First-principles data

| Formula | Space group | Method | Result |
|---|---|---|---|
| Cu3 Ge1 La1 | Cmcm | r²SCAN | magnitude of the Ge quadrupole coupling constant 26.0 MHz; max. NQR freq. (Ge) 4.09 MHz |
| Ba1 F6 Ga1 | R3̄m | r²SCAN | magnitude of the Ga quadrupole coupling constant 7.13 MHz; max. NQR freq. (Ga) 3.57 MHz; fluorine electric field gradient (Vzz) -7.38 ×10²¹ V/m²; EFG asymmetry parameter η at the F site 0.15 |
| Au3 Ba2 Ca1 Sn4 | P4̄m2 | r²SCAN | magnitude of the Ca quadrupole coupling constant 1.14 MHz; max. NQR freq. (Ca) 0.244 MHz |
| Cr1 F6 In2 Mg1 | I4/mmm | r2SCAN+U | magnitude of the In quadrupole coupling constant 11.2 MHz; max. NQR freq. (In) 1.87 MHz; chromium electric field gradient (Vzz) 9.88 ×10²¹ V/m²; EFG asymmetry parameter η at the Cr site 0.00; magnitude of the Cr quadrupole coupling constant 35.8 MHz; max. NQR freq. (Cr) 17.9 MHz |
| LaMg2Au4In | R-3m | r²SCAN | magnitude of the Mg quadrupole coupling constant 8.21 MHz; max. NQR freq. (Mg) 2.46 MHz; indium electric field gradient (Vzz) 1.16 ×10²¹ V/m²; EFG asymmetry parameter η at the In site 0.00; magnitude of the In quadrupole coupling constant 21.7 MHz; max. NQR freq. (In) 3.61 MHz |
| ZrPdGa2 | Pnma | r²SCAN | magnitude of the Pd quadrupole coupling constant 37.6 MHz; max. NQR freq. (Pd) 10.5 MHz |
| Y4ScAl2 | R-3m | r²SCAN | magnitude of the Al quadrupole coupling constant 0.196 MHz; max. NQR freq. (Al) 0.059 MHz |
| C1 Nb1 Sc1 Sn1 | P6₃mc | r²SCAN | magnitude of the Nb quadrupole coupling constant 9.76 MHz; max. NQR freq. (Nb) 1.63 MHz; tin electric field gradient (Vzz) -30.9 ×10²¹ V/m²; EFG asymmetry parameter η at the Sn site 0.00; carbon electric field gradient (Vzz) -0.05 ×10²¹ V/m²; EFG asymmetry parameter η at the C site 0.00 |
| In1 O1 Sc2 | Cmcm | r²SCAN | magnitude of the O quadrupole coupling constant 1.71 MHz; max. NQR freq. (O) 0.505 MHz |
| As2 Ba1 Fe1 Mn1 | I4̄m2 | r²SCAN | magnitude of the As quadrupole coupling constant 39.0 MHz; max. NQR freq. (As) 21.5 MHz |
| Al4 Ba2 In1 Zn3 | P4̄m2 | r²SCAN | magnitude of the In quadrupole coupling constant 191 MHz; max. NQR freq. (In) 31.9 MHz |
| Ti4Nb4Al | Fmmm | r²SCAN | magnitude of the Al quadrupole coupling constant 0.720 MHz; max. NQR freq. (Al) 0.216 MHz |
| Ni2 Rh1 Sr1 | R3̄m | r²SCAN | magnitude of the Ni quadrupole coupling constant 3.99 MHz; max. NQR freq. (Ni) 2.00 MHz; rhodium electric field gradient (Vzz) -2.89 ×10²¹ V/m²; EFG asymmetry parameter η at the Rh site 0.00 |
| Cu1 La1 O2 | P6₃/mmc | r²SCAN | magnitude of the Cu quadrupole coupling constant 51.0 MHz; max. NQR freq. (Cu) 25.5 MHz; oxygen electric field gradient (Vzz) 5.19 ×10²¹ V/m²; EFG asymmetry parameter η at the O site 0.00; magnitude of the O quadrupole coupling constant 3.21 MHz; max. NQR freq. (O) 0.964 MHz |
| Bi2 Hf4 Mn1 | I4/mcm | r²SCAN | magnitude of the Mn quadrupole coupling constant 8.16 MHz; max. NQR freq. (Mn) 2.45 MHz; bismuth electric field gradient (Vzz) 23.4 ×10²¹ V/m²; EFG asymmetry parameter η at the Bi site 0.18; magnitude of the Bi quadrupole coupling constant 238 MHz; max. NQR freq. (Bi) 39.6 MHz |
| Bi1 O6 Sb1 Sr2 | Pn3̄ | r²SCAN | magnitude of the Sb quadrupole coupling constant 1.82 MHz; max. NQR freq. (Sb) 0.547 MHz; oxygen electric field gradient (Vzz) 8.71 ×10²¹ V/m²; EFG asymmetry parameter η at the O site 0.16; magnitude of the O quadrupole coupling constant 5.39 MHz; max. NQR freq. (O) 1.61 MHz |